Computed values

Q: What does r2SCAN give for Rh3InGa2 (space group P4/mmm)?
A: The average Bader volume per Rh atom is 16.8 Å³, the average Bader volume per In atom is 15.2 Å³ and the average Bader volume per Ga atom is 10.8 Å³.

Q: What does r2SCAN+rVV10 give for Ba₆AsP₃ (space group R3, #146)?
A: The average Bader volume per Ba atom is 34.4 Å³, the average Bader volume per As atom is 55.8 Å³ and the average Bader volume per P atom is 50.6 Å³.

Q: What does r2SCAN give for Ba₃Sc(CO₃)F₇ (space group Cmcm, #63)?
A: The average Bader volume per Ba atom is 23.5 Å³, the average Bader volume per Sc atom is 8.2 Å³, the average Bader volume per C atom is 2.9 Å³, the average Bader volume per O atom is 15.7 Å³ and the average Bader volume per F atom is 14.4 Å³.

Q: What does r2SCAN+rVV10 give for Sm₂Te₃ (space group Pnma, #62)?
A: The average Bader volume per Sm atom is 19.8 Å³ and the average Bader volume per Te atom is 39.1 Å³.

Task: estimate the r2SCAN+U result for Ba2YMoO6 (space group C2/m).
Answer: average Bader volume per Ba atom 22.7 Å³, average Bader volume per Y atom 11.8 Å³, average Bader volume per Mo atom 9.2 Å³ and average Bader volume per O atom 13.7 Å³

Q: What does r2SCAN give for Ca₃Pd₂Au₉ (space group Immm, #71)?
A: The average Bader volume per Ca atom is 13.6 Å³, the average Bader volume per Pd atom is 17.8 Å³ and the average Bader volume per Au atom is 23.2 Å³.

Q: What does r2SCAN give for Ca₂Ni₃PdSb₄ (space group P-4m2, #115)?
A: The average Bader volume per Ca atom is 14.4 Å³, the average Bader volume per Ni atom is 16.3 Å³, the average Bader volume per Pd atom is 21.2 Å³ and the average Bader volume per Sb atom is 26.2 Å³.

Q: What does r2SCAN+rVV10 give for C₈H₁₆Br₂S₂Se (space group C2/c, #15)?
A: The average Bader volume per C atom is 8.9 Å³, the average Bader volume per H atom is 6.3 Å³, the average Bader volume per Se atom is 25.3 Å³, the average Bader volume per S atom is 22.5 Å³ and the average Bader volume per Br atom is 35.5 Å³.

Q: What does r2SCAN give for ErPd₃S₄ (space group Pm-3n, #223)?
A: The average Bader volume per Er atom is 14.9 Å³, the average Bader volume per Pd atom is 17.9 Å³ and the average Bader volume per S atom is 19.6 Å³.

Task: estimate the r2SCAN result for Y2BiTeO8 (space group Cmmm).
Answer: average Bader volume per Y atom 12.4 Å³, average Bader volume per Bi atom 16.6 Å³, average Bader volume per Te atom 8.7 Å³ and average Bader volume per O atom 14.9 Å³

Q: What does r2SCAN+U give for CsNaFeO₃ (space group Cmcm, #63)?
A: The average Bader volume per Cs atom is 30.3 Å³, the average Bader volume per Na atom is 8.4 Å³, the average Bader volume per Fe atom is 7.9 Å³ and the average Bader volume per O atom is 15.0 Å³.

Task: estimate the r2SCAN result for NbVIr2Ge2 (space group Pm).
Answer: average Bader volume per Nb atom 13.8 Å³, average Bader volume per V atom 10.6 Å³, average Bader volume per Ir atom 22.6 Å³ and average Bader volume per Ge atom 16.5 Å³

Task: estimate the r2SCAN+U result for GdPuO₄ (space group I4₁/amd, #141).
Answer: average Bader volume per Gd atom 13.6 Å³, average Bader volume per Pu atom 14.2 Å³ and average Bader volume per O atom 12.3 Å³

Task: estimate the r2SCAN result for SrAu₁₁Sn (space group C2/m, #12).
Answer: average Bader volume per Sr atom 18.4 Å³, average Bader volume per Au atom 20.2 Å³ and average Bader volume per Sn atom 17.1 Å³

Q: What does r2SCAN give for Ag3Au3Zn2 (space group Cmcm)?
A: The average Bader volume per Ag atom is 17.2 Å³, the average Bader volume per Au atom is 20.8 Å³ and the average Bader volume per Zn atom is 12.8 Å³.

Task: estimate the r2SCAN+rVV10 result for C₂₀H₂₂N₄O₆ (space group P-1, #2).
Answer: average Bader volume per C atom 9.7 Å³, average Bader volume per H atom 5.8 Å³, average Bader volume per O atom 16.6 Å³ and average Bader volume per N atom 10.6 Å³